Calculated properties

[r2SCAN+SOC] SrAg6F8 (space group #148), p-type carriers (remark: The undoped crystal's own electrons and holes change the coefficient by 10 μV/K or more up to 10¹⁸ per cm³ at 600 K and up to 10¹⁹ at 900 K, and the second set's often at heavier doping and lower temperature too. Those values, of which some even have their sign reversed, hang on the gap, and on giving electrons and holes the same relaxation time. r2SCAN usually makes a gap too narrow. HSE06 gives these bands a gap of 2.39 eV; The holes are so heavy that they may hop rather than move in bands, which the calculation assumes): thermopower S with 1e+18 carriers/cm³ at 600 K = 887 uV/K, thermopower S with 1e+19 carriers/cm³ at 600 K = 703 uV/K, thermopower S with 1e+20 carriers/cm³ at 600 K = 505 uV/K, thermopower S with 1e+21 carriers/cm³ at 600 K = 310 uV/K
[HSE06+SOC] CdC2O2N2H6I2 (space group #2), p-type carriers: thermopower S with 1e+18 carriers/cm³ at 600 K = 682 uV/K, thermopower S with 1e+19 carriers/cm³ at 600 K = 483 uV/K, thermopower S with 1e+20 carriers/cm³ at 600 K = 283 uV/K, thermopower S with 1e+21 carriers/cm³ at 600 K = 70 uV/K
[r2SCAN+SOC] Ag2SiSe3 (space group Cc), holes: thermopower S with 1e+18 carriers/cm³ at 600 K = 732 uV/K, thermopower S with 1e+19 carriers/cm³ at 600 K = 533 uV/K, thermopower S with 1e+20 carriers/cm³ at 600 K = 336 uV/K, thermopower S with 1e+21 carriers/cm³ at 600 K = 139 uV/K
[r2SCAN+SOC] YAgMgTe3 (space group #11), conduction electrons (remark: The undoped crystal's own electrons and holes change the coefficient by 10 μV/K or more up to 10¹⁹ per cm³ at 900 K, and the second set's often at heavier doping and lower temperature too. Those values hang on the gap, and on giving electrons and holes the same relaxation time. r2SCAN usually makes a gap too narrow. HSE06 gives these bands a gap of 0.89 eV): thermopower S with 1e+18 carriers/cm³ at 600 K = -486 uV/K, thermopower S with 1e+19 carriers/cm³ at 600 K = -298 uV/K, thermopower S with 1e+20 carriers/cm³ at 600 K = -118 uV/K